At the DFT (PBEsol) level, AuPb2Sn2 in #37 (under biaxial strain of -1% in the (001) plane) shows a volume of 26 Å³ per atom.

According to revPBE, NiCuAl2 in #123 (under uniaxial strain of +1% in the [001] direction) has a volume of 13 Å³ per atom.